Simulation summary

We ran transition-state theory on r²SCAN+rVV10 on the etch step (*Si)2(*SiH)SiH + H2O(g) + H2O(g) → (*Si)2(*SiH)Si(OH) + H2(g) + H2O(g) (H2O replacing H, with a second H2O as the proton's relay) on Si(100)-(2×1):H with one H on each dimer atom (1.18 nm^2 surface supercell) (remark: this method missed its lab check on barriers) and found that its log10 of the rate constant of crossing the barrier in s⁻¹ (from the adsorbed state, 25 °C) is -7.7, its log10 of the rate constant of crossing the barrier in s⁻¹ (from the adsorbed state, 250 °C) is -0.1 and its log10 of the rate constant of crossing the barrier in s⁻¹ (from the adsorbed state, 600 °C) is 3.8.